[DD-r2SCANH with spin-orbit coupling] zirconium nitride fluoride (Pmmn): difference between the lowest direct and fundamental band gaps (E_dir − E_g) in DD-r2SCANH = 0.04 eV
[DD-r2SCANH with spin-orbit coupling] Ag2BeGeS4 (I-4): difference between the lowest direct and fundamental band gaps (E_dir − E_g) in DD-r2SCANH = 0.00 eV
[DD-r2SCANH with spin-orbit coupling] Bi2SeS2 (Pnma): difference between the lowest direct and fundamental band gaps (E_dir − E_g) in DD-r2SCANH = 0.00 eV
[DD-r2SCANH with spin-orbit coupling] Mg4CdTe5 (I-4): difference between the lowest direct and fundamental band gaps (E_dir − E_g) in DD-r2SCANH = 0.00 eV
[DD-r2SCANH with spin-orbit coupling] ordered Mg0.25Zn0.75S (P-43m): difference between the lowest direct and fundamental band gaps (E_dir − E_g) in DD-r2SCANH = 0.00 eV
[DD-r2SCANH with spin-orbit coupling] Ga2TeS2 (I4_1md): difference between the lowest direct and fundamental band gaps (E_dir − E_g) in DD-r2SCANH = 0.03 eV
[DD-r2SCANH with spin-orbit coupling] NaTa3O8 (Ibam): difference between the lowest direct and fundamental band gaps (E_dir − E_g) in DD-r2SCANH = 0.18 eV
[DD-r2SCANH with spin-orbit coupling] YGaN2 (Pna21): difference between the lowest direct and fundamental band gaps (E_dir − E_g) in DD-r2SCANH = 0.00 eV
[DD-r2SCANH with spin-orbit coupling] lanthanum gallium garnet (Ia-3d): difference between the lowest direct and fundamental band gaps (E_dir − E_g) in DD-r2SCANH = 0.00 eV
[DD-r2SCANH with spin-orbit coupling] TeSeO4 (Ima2): difference between the lowest direct and fundamental band gaps (E_dir − E_g) in DD-r2SCANH = 0.16 eV
[DD-r2SCANH with spin-orbit coupling] Rb4SeBr2 (I4_1/amd): difference between the lowest direct and fundamental band gaps (E_dir − E_g) in DD-r2SCANH = 0.02 eV
[DD-r2SCANH with spin-orbit coupling] SrSiTeO6 (P312): difference between the lowest direct and fundamental band gaps (E_dir − E_g) in DD-r2SCANH = 0.16 eV
[DD-r2SCANH with spin-orbit coupling] SrTiN2 (P4/nmm): difference between the lowest direct and fundamental band gaps (E_dir − E_g) in DD-r2SCANH = 0.00 eV
[DD-r2SCANH] PrTa3O9 (P2_1/m) (remark: 4f levels left out): difference between the lowest direct and fundamental band gaps (E_dir − E_g) in DD-r2SCANH = 0.15 eV
[DD-r2SCANH with spin-orbit coupling] SrSbO2Cl (Cmcm): difference between the lowest direct and fundamental band gaps (E_dir − E_g) in DD-r2SCANH = 0.08 eV
[DD-r2SCANH with spin-orbit coupling] RhSbSe (P213): difference between the lowest direct and fundamental band gaps (E_dir − E_g) in DD-r2SCANH = 0.36 eV
[DD-r2SCANH with spin-orbit coupling] LiSb3O8 (P21/c): difference between the lowest direct and fundamental band gaps (E_dir − E_g) in DD-r2SCANH = 0.00 eV
[DD-r2SCANH] calcium metaborate(I): difference between the lowest direct and fundamental band gaps (E_dir − E_g) in DD-r2SCANH = 0.11 eV
[DD-r2SCANH with spin-orbit coupling] Mg3TeSe2 (Cc): difference between the lowest direct and fundamental band gaps (E_dir − E_g) in DD-r2SCANH = 0.00 eV
[DD-r2SCANH with spin-orbit coupling] Ag2ZrSe3 (C2/m): difference between the lowest direct and fundamental band gaps (E_dir − E_g) in DD-r2SCANH = 0.04 eV
[DD-r2SCANH with spin-orbit coupling] Bi2W3O10(TeO3)2 (C2/c): difference between the lowest direct and fundamental band gaps (E_dir − E_g) in DD-r2SCANH = 0.05 eV
[DD-r2SCANH with spin-orbit coupling] GeSeS (P2_1/c): difference between the lowest direct and fundamental band gaps (E_dir − E_g) in DD-r2SCANH = 0.18 eV
[DD-r2SCANH with spin-orbit coupling] Zr6O11 (Pmm2): difference between the lowest direct and fundamental band gaps (E_dir − E_g) in DD-r2SCANH = 0.47 eV
[DD-r2SCANH with spin-orbit coupling] In4Sn3O12 (P-1): difference between the lowest direct and fundamental band gaps (E_dir − E_g) in DD-r2SCANH = 0.04 eV
[DD-r2SCANH with spin-orbit coupling] tantalum(V) nitride (Cmcm): difference between the lowest direct and fundamental band gaps (E_dir − E_g) in DD-r2SCANH = 0.21 eV
[DD-r2SCANH with spin-orbit coupling] olivine-type Mg2GeS4: difference between the lowest direct and fundamental band gaps (E_dir − E_g) in DD-r2SCANH = 0.13 eV
[DD-r2SCANH with spin-orbit coupling] monoclinic strontium aluminate: difference between the lowest direct and fundamental band gaps (E_dir − E_g) in DD-r2SCANH = 0.09 eV
[DD-r2SCANH with spin-orbit coupling] CdSiAsP (I212121): difference between the lowest direct and fundamental band gaps (E_dir − E_g) in DD-r2SCANH = 0.00 eV
[DD-r2SCANH with spin-orbit coupling] BaSiN2 (Cmce): difference between the lowest direct and fundamental band gaps (E_dir − E_g) in DD-r2SCANH = 0.17 eV
[DD-r2SCANH with spin-orbit coupling] BaY2O4 (Pnma): difference between the lowest direct and fundamental band gaps (E_dir − E_g) in DD-r2SCANH = 0.00 eV
[DD-r2SCANH with spin-orbit coupling] Na3AsSe3 (P213): difference between the lowest direct and fundamental band gaps (E_dir − E_g) in DD-r2SCANH = 0.04 eV
[DD-r2SCANH with spin-orbit coupling] ScIn3S6 (I41/amd): difference between the lowest direct and fundamental band gaps (E_dir − E_g) in DD-r2SCANH = 0.07 eV